Simulation summary

Crystal & Case & Theory & Remark & Result \\
\hline
amorphous-phase MgSiO$_3$ & reaction Mg-O + H2O → Mg-OH + H-O of one molecule with one Mg-O bond, reaction at the bond whose TS lies lowest of those examined & r²SCAN on r²SCAN+rVV10 geometries & barely checked against measurements; a learned potential made the glass; probably about 0.2 eV too low, to judge by coupled cluster on molecules; the search is unsure in glasses with a metal; the molecule may have easier ways to react; the attacked bond doesn't fully break; includes the molecule's move from another atom, where it may react more easily & E$_{TS}$ − E(lowest state of the molecule beside the bond) 0.60 eV \\
Si0.5Ge0.5(100)-(2×1), with one H on each dimer atom & etch step (*Ge)2(*GeH)SiF + HF(g) + H2O(g) → (*Ge)2SiF2 + *GeH2 + H2O(g) (HF breaking the Si-Ge dimer bond, with H2O as the proton's relay), at a site where one Si atom starts bonded to F at 1.61, Ge at 2.38, Ge at 2.39, Ge at 2.45 Å, 1.22 nm² cell & r²SCAN+rVV10 & this method missed its lab check on barriers; a higher saddle may lie on the way; a lower path may exist; one random arrangement of the alloy; the saddle covers only a later part of the step & intrinsic barrier from the adsorbed state 0.83 eV; transition-state energy relative to the separated reactants -0.06 eV \\
amorphous Al$_2$O$_3$ film surface with an areal OH density of 7.2/nm² & reaction PhCOOH → C7H5O2* + H* (by O-H scission; PhCOOH = benzoic acid), simulation cell cross-section 1.11 nm² & r²SCAN+rVV10 & this method missed its lab check on barriers; includes a surface proton's move; one patch of a glass that a learned potential made; other bonds change too; the slab has a lower form & transition-state energy relative to the adsorbed state 0.30 eV \\
β-Si$_3$N$_4$(0001) slab covered with 6.0 F/nm² and 6.0 NH/nm² & etch step (*N)2(*NH)SiF + H2O(g) → (*N)2SiF(OH)···*NH2 (H2O adding across the Si-N back bond (to *NH)), supercell cross-section 1.50 nm² & rev-vdW-DF2//r²SCAN+rVV10 & r2SCAN+rVV10 missed its lab check on barriers & ΔE‡ relative to the adsorbed reactants 1.57 eV; transition-state energy relative to the separated reactants 1.18 eV; activation energy of the reverse reaction 0.59 eV \\
amorphous SiO$_2$ (4.1 OH per nm²) with Ru(tmm)(CO)$_3$ chemisorbed as O-Ru(CO)$_3$(tmm·H)* via H transfer from O-H* to the tmm ligand & reaction Ru(CO)3(tmm·H)* + H2 → RuH(CO)3(tmm·H)* + H* (with that H on an atom that held the fragment), simulation cell cross-section 1.45 nm² & optB88-vdW//r²SCAN+rVV10 & not checked against measurements; one patch of a glass that a learned potential made; the slab has a lower form & transition-state energy relative to the adsorbed state 1.31 eV; transition-state energy relative to the separated reactants 1.18 eV \\
clean (0001) surface of ruthenium & reaction C6H6N* + NH3 → aniline + NH2* at a full inhibitor layer of aniline (bound by aniline → C6H6N* + ½ H2; 1.9 per nm²), simulation cell cross-section 1.57 nm² & r²SCAN+rVV10 & this method missed its lab check on layers' densities and losses & transition-state energy relative to the adsorbed state 0.31 eV; transition-state energy relative to the separated reactants -0.66 eV; energy change of reaction from isolated reactants to adsorbed products -0.71 eV; reaction energy between isolated reactants and isolated products 2.10 eV; desorption energy of the gaseous by-product 2.81 eV \\
YF3(010) & ligand transfer F* + BCl3 → Cl* + BFCl2, which hands Cl to a top Y atom (originally bonded to 8 F), 1.66 nm² cell & ωB97M-V//r²SCAN+rVV10 & r2SCAN+rVV10 missed its lab check on barriers; a lower path may exist; the saddle may be that of another motion & intrinsic barrier from the adsorbed state 0.29 eV; transition-state energy relative to the separated reactants -0.72 eV; reverse reaction barrier with the products still adsorbed 0.15 eV; overall barrier including desorption (largest rise from any state to a later one) 0.48 eV \\
H-covered Si(001)-2×1, strained by +3.0% in its plane & reaction Si3H8(g) + H* → SiH3* + Si2H6(g) (exchange with a surface group; the molecule's Si atom gives one of its own H atoms to the leaving group, and takes the surface's) at a surface Si atom, 2.51 nm² cell & HSE06-D3(BJ)//r²SCAN+rVV10 & not checked against measurements & forward reaction barrier from the adsorbed state 1.85 eV; transition-state energy relative to the separated reactants 1.17 eV; reverse activation barrier measured from the adsorbed final state 1.86 eV; overall energy barrier including desorption (largest rise from any state to a later one) 1.85 eV \\